Simulation summary

r²SCAN+rVV10 predicts that AlN (wurtzite), Ca content 16.7% and Zr content 16.7% of cation sites ((0001) growth plane, -1% biaxial strain, disorder represented by a single quasi-random Al₃₂Ca₈Zr₈N₄₈ supercell) has a mean Born effective charge of Al (perpendicular to c) of 2.63 e, a mean Born effective charge of Al (along c) of 2.73 e, a mean Born effective charge of Ca (perpendicular to c) of 2.20 e, a mean Born effective charge of Ca (along c) of 2.24 e, a mean Born effective charge of Zr (perpendicular to c) of 3.80 e and a mean Born effective charge of Zr (along c) of 3.99 e.
GGA-PBEsol gives Y,Mo-codoped polar orthorhombic ZrO₂ (Pca2₁) with 12.5% Y and 6.25% Mo on the cation sites (zero external stress, single Zr₂₆Y₄Mo₂O₆₄ SQS cell, concerted ferroelectric switching via tetragonal geometry) (remark: not checked against measurements; probably an upper bound) a switching barrier of 16.8 meV per formula unit.
r²SCAN on PBEsol geometries predicts that antisite disorder in LiAl (space group Fd-3m) (long-range order parameter 0.00, where 1 is ordered and 0 random) (remark: a cell changed shape, which a film might not allow) has a rough share of the projected density of states at the Fermi level (on Li) of 38 % and a rough share of the projected density of states at the Fermi level (on Al) of 62 %.
scalar-relativistic r²SCAN predicts that an isolated neutral Rb–Nb atom pair (lowest state found, positive when the dipole vector (− to +) points toward Nb) has a dipole moment (0.7 Å apart) of -1.70 D, a dipole moment (0.8 Å apart) of -1.71 D, a dipole moment (0.9 Å apart) of -0.94 D, a dipole moment (1 Å apart) of -0.33 D, a dipole moment (1.1 Å apart) of -1.00 D and a dipole moment (1.2 Å apart) of -0.50 D.